r²SCAN+D3(BJ) predicts that orthorhombic LuYAl₂O₆ (Imm2) has a lowest optical phonon at the zone centre (negative if imaginary) of 83.02 cm⁻¹, a mean electronic relative permittivity of 3.918 and a long-wavelength refractive index (mean over directions) of 1.979. Tersoff (force field) gives Ge5Si3 (P3m1) (-0.8% uniaxial strain along [11-20]) a lowest optical phonon at the zone centre (negative if imaginary) of 78.88 cm⁻¹. DFT (PBE) predicts that half-Heusler ScPdSb (F4̄3m) (+1.5% biaxial strain in the (110) plane) has a lowest optical phonon at the zone centre (negative if imaginary) of 157.4 cm⁻¹. DFT (PBEsol) gives cubic Pb₂SnTiO₆ (Fm3̄m) a lowest optical phonon at the zone centre (negative if imaginary) of -139.0 cm⁻¹. rev-vdW-DF2 gives Pt2ZnSn (F-43m) (at 8 GPa) a lowest optical phonon at the zone centre (negative if imaginary) of 92.94 cm⁻¹. DFT (PBEsol) predicts that tetragonal ordered Sn₀.₅Si₀.₅C (P4̄m2) (+3% biaxial strain in the (110) plane, other dimensions held) has a lowest optical phonon at the zone centre (negative if imaginary) of 225.7 cm⁻¹. DFT (r2SCAN) gives trigonal ordered Hg₀.₅Mg₀.₅Se (P3m1) a lowest optical phonon at the zone centre (negative if imaginary) of 34.02 cm⁻¹. SevenNet-0+D3(BJ) (machine-learned potential) predicts that rhombohedral MoSeTe (R3m) has a lowest optical phonon at the zone centre (negative if imaginary) of 95.64 cm⁻¹. DFT (PBEsol) gives Ge3Si3N8 (P-6) (+1% uniaxial strain along [0001], other dimensions held) a lowest optical phonon at the zone centre (negative if imaginary) of 135.7 cm⁻¹ and a mean electronic relative permittivity of 4.755. MACE-MPA-0 (machine-learned potential) gives rhombohedral ordered Ta₀.₅Nb₀.₅B (R3̄m) a lowest optical phonon at the zone centre (negative if imaginary) of 163.0 cm⁻¹. AM05 predicts that a sheet of PbZnTe2 (+0.5% biaxial strain in its plane) has a lowest optical phonon at the zone centre (negative if imaginary) of 18.60 cm⁻¹. DFT (PBEsol) gives ScTa (P4/mmm) a lowest optical phonon at the zone centre (negative if imaginary) of 69.58 cm⁻¹. DFT (PBEsol) predicts that 2H-SiC (P63mc) (+1.2% biaxial strain in the (10-10) plane) has a lowest optical phonon at the zone centre (negative if imaginary) of 252.8 cm⁻¹. PET-OMat-S+D3(BJ) (machine-learned potential) predicts that ZnSiN2 (R3m) (-2.4% biaxial strain in the (0001) plane) has a lowest optical phonon at the zone centre (negative if imaginary) of 150.4 cm⁻¹. DFT (PBE) gives InGaP2 (Pmn21) (-0.75% biaxial strain in the (001) plane) a lowest optical phonon at the zone centre (negative if imaginary) of 62.13 cm⁻¹. MACE-MPA-0 (machine-learned potential) predicts that monoclinic YBiH₂O₄ (Pm) has a lowest optical phonon at the zone centre (negative if imaginary) of 40.40 cm⁻¹. PET-OMat-S (machine-learned potential) predicts that rhombohedral Li₂ScTaRh₄ (R3̄m) has a lowest optical phonon at the zone centre (negative if imaginary) of 84.18 cm⁻¹. PET-MAD-S 1.6 (machine-learned potential) predicts that tetragonal ordered Ge₀.₅Sn₂.₅N₄ (I4̄) has a lowest optical phonon at the zone centre (negative if imaginary) of 84.84 cm⁻¹. DFT (PBEsol) gives hexagonal TaLuS₂ (P6̄m2) a lowest optical phonon at the zone centre (negative if imaginary) of -42.57 cm⁻¹. PET-OMat-S (machine-learned potential) gives tetragonal TaRhCo₂ (P4/mmm) (+1.5% biaxial strain in the (100) plane, other dimensions held) a lowest optical phonon at the zone centre (negative if imaginary) of 119.5 cm⁻¹. PET-OMat-S (machine-learned potential) predicts that hexagonal Sr₃Hg₃As₂P (P6̄) has a lowest optical phonon at the zone centre (negative if imaginary) of -72.36 cm⁻¹. DFT (PBEsol) gives tetragonal ordered In₀.₅Ga₀.₅N (P4̄m2) a lowest optical phonon at the zone centre (negative if imaginary) of 145.7 cm⁻¹. optB88-vdW predicts that rhombohedral ordered Cd₀.₅Zn₀.₅S₀.₅Se₀.₅ (R3m) has a lowest optical phonon at the zone centre (negative if imaginary) of 38.81 cm⁻¹. DFT (r2SCAN) gives cubic CdF₂ a lowest optical phonon at the zone centre (negative if imaginary) of 224.3 cm⁻¹, a mean electronic relative permittivity of 2.648, a long-wavelength refractive index (mean over directions) of 1.627 and a birefringence (extraordinary less ordinary index) of 0.000. Measurements on CdF2 (Fm-3m) find an electronic permittivity of 2.4 (fluorite) and a refractive index of 1.57 (single crystal, at 1064 nm).